PtGeSb (P21/c), (001) surface, 11.7 Å film / DFT-HSE06 / density of states within about 0.2 eV of the Fermi level: 0.224 states/eV per atom
MgAg3 (P63/mmc) / DFT-HSE06 / density of states within about 0.2 eV of the Fermi level: 0.229 states/eV per atom
(101) RhAuIn4 surface (P4/mmm), 3.7 Å thin film / r²SCAN+SOC / density of states within about 0.2 eV of the Fermi level: 0.579 states/eV per atom
(100) Sc2ZnAl2 surface (P4/mbm), 9.8 Å thin film / HSE12s / density of states within about 0.2 eV of the Fermi level: 0.689 states/eV per atom
(100) Cu8Si surface (I4/mmm), 3.8 Å thin film / DFT-PBEsol / density of states within about 0.2 eV of the Fermi level: 0.420 states/eV per atom
kotulskite (PdTe), (11-20)-oriented surface, 10.4 Å thin film / DFT-r2SCAN / density of states within about 0.2 eV of the Fermi level: 0.561 states/eV per atom
(0001) NbGe2 surface (P6422), 6.8 Å thin film / HSE12 / density of states within about 0.2 eV of the Fermi level: 0.579 states/eV per atom
(100) WTaAs3 surface (C2/m), 11.0 Å thin film / DFT-PBEsol / density of states within about 0.2 eV of the Fermi level: 0.564 states/eV per atom
(101) Nb4WGe3 surface (I4/mcm), 11.4 Å thin film / DFT-HSE06 / density of states within about 0.2 eV of the Fermi level: 0.351 states/eV per atom
(100) Au3Ag2In2 surface (C2/m), 17.7 Å thin film / DFT-PBEsol / density of states within about 0.2 eV of the Fermi level: 0.325 states/eV per atom
ZrRu2Si2, (100) film, about 8 Å thick (on the ordered crystal's own axes), with Ni for the outermost Ru / DFT-PBEsol / density of states within about 0.2 eV of the Fermi level: 0.751 states/eV per atom / spin polarisation near the Fermi level: 3.75 % / largest spin moment on one atom: 0.134 μB
SrFe2NAs (Cmcm), (100) surface, 3.9 Å film / DFT-PBEsol / density of states within about 0.2 eV of the Fermi level: 0.946 states/eV per atom
Mg2BiN (R-3m) / DFT-PBEsol / density of states within about 0.2 eV of the Fermi level: 0.126 states/eV per atom / shear modulus (Hill average): 37.73 GPa / Young's modulus (Hill average): 96.97 GPa / elastic constant C11: 200.1 GPa / elastic constant C12: 58.66 GPa / elastic constant C13: 14.12 GPa
(010) La3Al4Ge2 surface (C2/m), 8.6 Å thin film / rev-vdW-DF2 / density of states within about 0.2 eV of the Fermi level: 0.619 states/eV per atom
(110) RuPtNi2 surface (P4/mmm), 7.4 Å thin film / WC / density of states within about 0.2 eV of the Fermi level: 1.507 states/eV per atom
AgAuS2 (C2/m), (010) surface, 7.2 Å film / DFT-r2SCAN / density of states within about 0.2 eV of the Fermi level: 0.463 states/eV per atom
(100) Ti3Au4Al surface (I4/mmm), 4.4 Å thin film / DFT-PBEsol / density of states within about 0.2 eV of the Fermi level: 0.918 states/eV per atom / spin polarisation near the Fermi level: 22.19 % / largest spin moment on one atom: 0.983 μB
(110) Mo3Cr4 surface (I4/mmm), 10.5 Å thin film / DFT-HSE06 / density of states within about 0.2 eV of the Fermi level: 0.542 states/eV per atom
LaIr4Ge6, (001) slab, around 9 Å in thickness, indices relative to the ordered structure's axes, outermost Ge exchanged for Si / rev-vdW-DF2 / density of states within about 0.2 eV of the Fermi level: 0.317 states/eV per atom
Sr4Mg5La (P4/mmm), (110) surface, 11.5 Å film / HSE12s / density of states within about 0.2 eV of the Fermi level: 0.954 states/eV per atom
Mo2VSe5Te (Cm) / BEEF-vdW / density of states within about 0.2 eV of the Fermi level: 0.307 states/eV per atom / spin polarisation near the Fermi level: -11.90 % / largest spin moment on one atom: 0.587 μB
(010) Ba2N2At surface (C2/c), 4.4 Å thin film / rev-vdW-DF2 (remark: doubtful) / density of states within about 0.2 eV of the Fermi level: 0.466 states/eV per atom
(10-10) Pt2PdSn6 surface (P-3m1), 11.8 Å thin film / DFT-r2SCAN / density of states within about 0.2 eV of the Fermi level: 0.447 states/eV per atom
TiVAs (P4/nmm), (100) surface, 8.9 Å film / SOGGA / density of states within about 0.2 eV of the Fermi level: 0.905 states/eV per atom
(100) AuAg2In surface (I-4m2), 6.3 Å thin film / DFT-HSE06 / density of states within about 0.2 eV of the Fermi level: 0.252 states/eV per atom
(11-20) GdGa2 surface (P6/mmm), 8.4 Å thin film / HSE12s / density of states within about 0.2 eV of the Fermi level: 0.618 states/eV per atom / spin polarisation near the Fermi level: -11.81 % / largest spin moment on one atom: 7.282 μB
Y3NiGa3Si2 (P-62m) / DFT-PBEsol / density of states within about 0.2 eV of the Fermi level: 0.471 states/eV per atom / shear modulus (Hill average): 57.89 GPa / Young's modulus (Hill average): 144.2 GPa / elastic constant C11: 142.1 GPa / elastic constant C12: 66.62 GPa / elastic constant C13: 63.33 GPa
SrMgAgSn2 (I-4m2) / DFT-PBEsol / density of states within about 0.2 eV of the Fermi level: 0.222 states/eV per atom / shear modulus (Hill average): 25.00 GPa / Young's modulus (Hill average): 64.30 GPa / elastic constant C11: 81.55 GPa / elastic constant C12: 29.26 GPa / elastic constant C13: 33.72 GPa
(110) NbW5Mo4 surface (P4/mmm), 8.9 Å thin film / DFT-HSE06 (remark: doubtful) / density of states within about 0.2 eV of the Fermi level: 0.556 states/eV per atom
(100) Ag2CuSbTe4 surface (I-42m), 12.4 Å thin film / DFT-PBEsol / density of states within about 0.2 eV of the Fermi level: 0.450 states/eV per atom
BaIr2As2 (I4/mmm) / r²SCAN+rVV10+SOC / density of states within about 0.2 eV of the Fermi level: 0.524 states/eV per atom
(10-10) Ti3Ni3Ge2Si surface (P-62m), 10.7 Å thin film / DFT-HSE06 / density of states within about 0.2 eV of the Fermi level: 0.416 states/eV per atom